When Tc3CrCu3YO12 (R-3, rhombohedral) is calculated with r2SCAN+U, the G is 101 GPa and the modulus of elasticity in tension is 264 GPa. When Tc3W2TaZr4C5 (P4/mmm, tetragonal) is calculated with r²SCAN, the G is 166 GPa and the modulus of elasticity in tension is 413 GPa. We ran r²SCAN on BiTi2KTe (I4mm, tetragonal) and found that its G is 13 GPa and its modulus of elasticity in tension is 34 GPa. When VMg8O9 (P-3m1, trigonal) is calculated with r²SCAN, the G is 132 GPa and the modulus of elasticity in tension is 314 GPa. We ran r2SCAN+U on CoF3 (C2/m, monoclinic) and found that its G is 26 GPa and its modulus of elasticity in tension is 64 GPa. When W2V3B4C3 (P-6m2, hexagonal) is calculated with r²SCAN, the G is 271 GPa and the modulus of elasticity in tension is 639 GPa. When ZnNi6Co (Fm-3m, cubic) is calculated with GGA-PBEsol, the G is 99 GPa and the modulus of elasticity in tension is 258 GPa. We ran r²SCAN on In3Pd2Co4Sc3 (P-3m1, trigonal) and found that its G is 64 GPa and its modulus of elasticity in tension is 163 GPa. We ran r²SCAN on Al2MgGeO6 (R-3, rhombohedral) and found that its G is 139 GPa and its modulus of elasticity in tension is 348 GPa. We ran r²SCAN on SnCo5Mn2 (P4/mmm, tetragonal) and found that its G is 102 GPa and its modulus of elasticity in tension is 258 GPa. We ran r²SCAN on Zr3O (Cmmm, orthorhombic) and found that its G is 80 GPa and its modulus of elasticity in tension is 201 GPa. When Sn2InTe (P-3m1, trigonal) is calculated with r2SCAN+rVV10, the G is 16 GPa and the modulus of elasticity in tension is 42 GPa. In the lab, FeBO3 (R-3c) shows a shear modulus of 115.1 GPa (trigonal, 298 K, Hill average from measured single-crystal stiffnesses, Brillouin scattering). When calcite-type FeBO3 (R-3c, rhombohedral) is calculated with r2SCAN+U, the G is 104 GPa and the modulus of elasticity in tension is 264 GPa. In the lab, Fe2NiO4 (Fd-3m) shows a shear modulus of 73.4 GPa (polycrystal, 298 K) and a Young's modulus of 180 GPa. When Fe2NiO4 (C2/m, monoclinic) is calculated with r2SCAN+U, the G is 76 GPa and the modulus of elasticity in tension is 202 GPa. When Mo2MnO7 (C2/c, monoclinic) is calculated with r²SCAN, the G is 15 GPa and the modulus of elasticity in tension is 37 GPa. We ran r2SCAN+U on VAl2O4 (Imma, orthorhombic) and found that its G is 111 GPa and its modulus of elasticity in tension is 285 GPa. When Si2B11P (Cmc21) is calculated with r²SCAN, the G is 125 GPa and the modulus of elasticity in tension is 297 GPa. We ran r2SCAN+U on V7ZnO12 (P1, triclinic) and found that its G is 87 GPa and its modulus of elasticity in tension is 230 GPa. When VThB4 (Cmmm, orthorhombic) is calculated with r²SCAN, the G is 192 GPa and the modulus of elasticity in tension is 442 GPa. When Ba2Zn4Mn2As2Te5 (P-3m1) is calculated with r2SCAN+rVV10, the G is 21 GPa and the modulus of elasticity in tension is 54 GPa. When ReAlO4 (I41md, tetragonal) is calculated with r²SCAN, the G is 128 GPa and the modulus of elasticity in tension is 329 GPa. When Li11Cr3Ti4O18 (C2/m) is calculated with r2SCAN+U, the G is 80 GPa and the modulus of elasticity in tension is 197 GPa. We ran GGA-PBEsol on Fe4SrC3 (P4/mmm, tetragonal) and found that its G is 84 GPa and its modulus of elasticity in tension is 216 GPa. We ran r2SCAN+rVV10 on GaTlSe2 (Cc, monoclinic) and found that its G is 9 GPa and its modulus of elasticity in tension is 26 GPa.